First-principles data

[transition-state theory on r²SCAN+rVV10 (no better than guessing on published processes)] bare W(110) versus amorphous Si3N4 with 4.3 NH2 and 4.3 NH per nm², initial uptake of Hf(NO3)4 after the inhibitor aniline (100 Pa; a full layer wherever it stays), precursor at 10 Pa (remark: this method missed its lab check on sticking probabilities; first steps on ideal surfaces, not a film's selectivity; one patch of a glass that a learned potential made; the slab has a lower form; this approach missed its lab check on selectivity; uptake on Si3N4 may be too high; uptake on W(110) is rough): log10 of the uptake rate on W(110) over that on Si3N4 (150 °C) = 0.0, log10 of the uptake rate on W(110) over that on Si3N4 (250 °C) = 0.7, log10 of the uptake rate on W(110) over that on Si3N4 (350 °C) = 1.7